Crystal  Case  Theory  Remark  ¹⁷O quadrupolar coupling constant C_Q [MHz]
underdense amorphous InGaZnO4 of density 5.53 g/cm³  O atom (bonded to 3 In; 2.94 Å from the defect) at an O vacancy holding two H (charge 0; as two H on metals; the missing O was bonded to 3 In and 1 Ga; nearest metals Ga at 1.9 Å, In at 2.3 Å, In at 2.4 Å, In at 2.8 Å and In at 3.6 Å)  HSE06 on r2SCAN geometries  such values missed their lab check; a learned potential made the glass; includes a lasting rearrangement of the glass  5.81